First-principles data

* SiH2Cl2* dissociation to SiH2Cl* and Cl* on N(CH3)2-precovered (3.7 nm⁻²), Si-terminated C54-TiSi2(111), slab cell with a surface area of 1.36 nm²: optB88-vdW//rev-vdW-DF2 (remark: the same calculation in rev-vdW-DF2 missed its lab check on clean surfaces' barriers; an adsorbed state may be short-lived; it may split as it lands; the layer rearranges into a higher form than its reference, and a lower one may exist) activation barrier relative to the adsorbed reactant 1.05 eV
* scission of chemisorbed W(CH3) into adsorbed W and adsorbed CH3 on tetragonal WSi2(112) terminated by Si: RPBE//rev-vdW-DF2 (remark: the saddle has no imaginary mode on a rigid slab; an earlier saddle may be higher) activation barrier relative to the adsorbed reactant 0.47 eV
* decomposition of surface-bound CHCHCHCHCHO to surface-bound CHCHCHCCHO and hydrogen adatom on Cu(111): optB88-vdW//rev-vdW-DF2 (remark: the same calculation in rev-vdW-DF2 missed its lab check) activation barrier relative to the adsorbed reactant 1.12 eV
* dissociation of adsorbed CH2CHCHC into adsorbed CHCHCHC and H on the Al/Ni-terminated NiAl(110) surface: rev-vdW-DF2 (remark: this method missed its lab check) activation barrier relative to the adsorbed reactant 0.53 eV
* CH4 dissociation to CH3 + H on Mo(110) with 5.3 preadsorbed CH3 per nm², slab cell with a surface area of 1.12 nm²: RPBE//rev-vdW-DF2 (remark: the barrier may be too high, as the path starts above the reactants' lowest state) activation barrier relative to the adsorbed reactant 1.39 eV, ETS − E(separately adsorbed products) 0.90 eV, ETS − E(gas-phase reactant) 1.47 eV, change in apparent activation energy relative to the clean surface, both measured from the gas phase 0.33 eV
* splitting of CH3N(CH3)CH2CN(CH2)CH3* into CH3N(CH2)CCH2* and N(CH3)2* on the NiSi2(111) surface with silicon as the outermost layer: optB88-vdW//rev-vdW-DF2 (remark: the same calculation in rev-vdW-DF2 missed its lab check) activation barrier relative to the adsorbed reactant 0.53 eV
* decomposition of surface-bound CF2 to surface-bound CF and fluorine adatom on Co(0001): RPBE//rev-vdW-DF2 activation barrier relative to the adsorbed reactant 0.28 eV
* dissociation of H from adsorbed SiH3OC(CH3)(CHC(CH3)(O)), leaving SiH2OC(CH3)(CHC(CH3)(O))* with H* also adsorbed, at Rh(111): r²SCAN+rVV10//rev-vdW-DF2 (remark: the same calculation in rev-vdW-DF2 missed its lab check; a lower, chelated state may have been missed; the path may rise further; the barrier may be far too high, as the path may not begin at the reactant's lowest pose; it probably has a faster way to split; only an estimate, as no saddle converged; the slab's lower magnetic state isn't used; a reactant or product has no intact minimum; further bonds break past the saddle) activation barrier relative to the adsorbed reactant 1.24 eV
* the reaction CH2CC(C)CHCHC* → CH2CCCHCHC* + C* on Ni/Si-terminated NiSi(111): r²SCAN+rVV10//rev-vdW-DF2 (remark: the same calculation in rev-vdW-DF2 missed its lab check) activation barrier relative to the adsorbed reactant 1.53 eV
* splitting of an adsorbed C2H4 molecule into 2 CH2 adspecies on Al/Rh-terminated RhAl(110): rev-vdW-DF2 (remark: this method missed its lab check) activation barrier relative to the adsorbed reactant 1.91 eV, ETS − E(gas-phase reactant) 0.81 eV
* the reaction AlH(CH3)2I* → Al(CH3)2I* + H* on Al-terminated Al3Ta(110): rev-vdW-DF2 (remark: this method missed its lab check; the saddle is mainly another motion than the bond's breaking) activation barrier relative to the adsorbed reactant 0.48 eV
* cyclo[C(CC)CCHCHCHCH]_ads → cyclo[C(CC)CCCHCHCH]_ads + H_ads at the ruthenium (10-15) surface: optB88-vdW//rev-vdW-DF2 (remark: the same calculation in rev-vdW-DF2 missed its lab check) activation barrier relative to the adsorbed reactant 0.73 eV